First-principles data

rhombohedral Ba$_8$Rh$_3$Au in R$\bar{3}$m, no. 166 / r2SCAN+rVV10 / V$_{zz}$ at the Rh nucleus -3.40 ×10²¹ V/m² / EFG asymmetry (Rh) 0.53
Hf3CuAu2Zn3 in P-62m / r2SCAN / formation enthalpy -0.4 eV/atom
Co2CeP2 in I4/mmm / r2SCAN / interband contribution to ε$_2$ at 0.5 eV 23 / interband contribution to ε$_2$ at 0.75 eV 32 / interband contribution to ε$_2$ at 1 eV 40 / interband contribution to ε$_2$ at 1.25 eV 36 / interband contribution to ε$_2$ at 1.5 eV 28 / interband contribution to ε$_2$ at 2 eV 26
rhombohedral TlAcSeS in R3m, no. 160 / r2SCAN+rVV10 / calculated smallest direct gap including spin–orbit coupling (SOC) 2.19 eV
orthorhombic ZrGa$_3$Al$_2$ in Cmmm, no. 65 / r2SCAN / bulk resistivity times mean free path along the axis where the product is largest 15.9 ×10⁻¹⁶ Ω m²
tetragonal TaRu$_3$Si$_2$ in P4/mmm, no. 123 / r2SCAN / CIELAB lightness 74 / a* coordinate in CIELAB color space -4 / CIELAB b* 1 / C* 4
orthorhombic LaIrAl in Pbcm, no. 57 / r2SCAN / mean La Bader volume 22.4 Å^3 / mean Ir Bader volume 32.2 Å^3 / mean Al Bader volume 10.0 Å^3
tetragonal Sc$_4$HfRu$_5$ in P4/mmm, no. 123 / r2SCAN / C11 299 GPa / C12 95.6 GPa / C13 95.4 GPa / C33 290 GPa / C44 50.7 GPa / C66 57.2 GPa
orthorhombic ordered YSb$_{0.75}$P$_{0.25}$ in Cmmm, no. 65 / r2SCAN+rVV10 / cell volume per atom 28 Å3/atom
orthorhombic Nd(HSeO$_3$)(SeO$_3$)·2H$_2$O in P2$_1$2$_1$2$_1$, no. 19 / r2SCAN+rVV10 / average partial charge on neodymium by Bader partitioning 2.33 e / average partial charge on hydrogen by Bader partitioning 0.63 e / average partial charge on selenium by Bader partitioning 2.09 e / average partial charge on oxygen by Bader partitioning -1.21 e
rhombohedral Y$_4$Cu$_2$AuZn in R$\bar{3}$m, no. 166 / r2SCAN / reflectivity at 450 nm 35 % / reflectivity at 550 nm 41 % / reflectivity at 633 nm 45 % / reflectivity at 650 nm 47 %
cubic ZrCoPtZn in F$\bar{4}$3m, no. 216 / r2SCAN / reflectivity at 450 nm 46 % / reflectivity at 550 nm 49 % / reflectivity at 633 nm 48 % / reflectivity at 650 nm 48 %
monoclinic BaSrSb$_2$As$_2$ in Pm, no. 6 / r2SCAN+rVV10 / mean Ba Bader volume 27.7 Å^3 / mean Sr Bader volume 19.9 Å^3 / mean Sb Bader volume 36.4 Å^3 / mean As Bader volume 31.0 Å^3
C12H14O2S in P-1 / r2SCAN+rVV10 / C11 20.7 GPa / C12 9.2 GPa / C13 5.1 GPa / C22 28.1 GPa / C23 7.9 GPa / C33 26.3 GPa
cubic Cs$_2$TlAsF$_6$ in Fm$\bar{3}$m, no. 225 / r2SCAN / calculated E$_g$^dir 2.83 eV / calculated E$_g$ (with SOC) 2.24 eV
CsGdCoO3 in Cmcm / HSE06 / calculated band gap E$_g$ 2.5 eV